DFT results

Compound, Symmetry, System, Method, Remark, Result
Pt3TeSe5, R3, -, r²SCAN+D3(BJ), -, density of electronic states g(E) within roughly 0.4 eV on either side of the Fermi level 0.245 states/eV per atom; maximum phonon frequency at Γ (simulation cell) 217.5 1/cm; excess enthalpy over a mechanical mixture of P-3m1 PtSe2 and P-3m1 PtTe2 10.66 meV per atom
Fe2RuGa3, P4/mmm, -, r2SCAN, doubtful: it relaxed to a cell whose proportions differ from the given one's by over 8%, elastic tensor component C13 108.3 GPa; elastic tensor component C33 306.7 GPa; elastic tensor component C44 13.08 GPa; maximum atom-resolved spin moment 2.331 μB; ν_VRH 0.397; longitudinal sound velocity vl (polycrystalline) 4.753 km s⁻¹
LaAu2ZnAl2, P-3m1, -, PBEsol, -, lowest zone-centre optic mode frequency (negative when imaginary) 49.42 1/cm; phonon-limited in-plane resistivity ρab at room temperature 29.28 μΩ cm; c-axis electron-phonon resistivity at room temperature 83.91 μΩ cm; electron-phonon mass enhancement parameter λ 0.938; electron mean free path λ (300 K) 4.162 nm
Rb2ZnCl4, I4/mmm, at the lattice parameters of Rb2CdCl4, r2SCAN, -, calculated direct band gap 4.241 eV
MgNbVO2F8, Cm, -, LDA, -, formation energy per atom -3.1 eV/atom
Cu2SiSe3, Cc, -, PBEsol, -, formation energy per atom -0.3 eV/atom
YCu3Si2, Cmmm, -, r2SCAN, -, electron-phonon mass enhancement parameter λ 0.315; electron mean free path λ (300 K) 11.86 nm
LaYRu2Co2B4, C222, -, HSE06, -, lowest zone-centre optic mode frequency (negative when imaginary) 113.3 1/cm
Ni2GeSi, Pmn21, -, SCAN, -, formation energy per atom -0.4 eV/atom
Au2H2SeS, Cm, -, rev-vdW-DF2, -, calculated band gap Eg 1.6 eV
V3WSi2C2, P3m1, -, PET-OMat-S (machine-learned potential), -, bulk modulus B 208 GPa
Zr2Ti3VO2, Imm2, -2.4% uniaxial strain along [010], PBEsol, -, density of electronic states g(E) within roughly 0.2 eV on either side of the Fermi level 0.643 states/eV per atom; E_strain 6.203 meV per atom; uniaxial stress (tension positive) -5.934 GPa
Cu4Fe2SiGeS8, Pm, -, HSE06, -, lowest zone-centre optic mode frequency (negative when imaginary) 62.72 1/cm
ScZn3, Pm-3m, -, r²SCAN+SOC, -, volume per atom 16 Å³ per atom
Ce2Co2Si3Ge3, C2, -, HSE06, -, formation energy per atom -0.6 eV/atom
Pb2MgN6C6O6, R-3, -, MACE-MPA-0 (machine-learned potential), -, volume per atom 11 Å³ per atom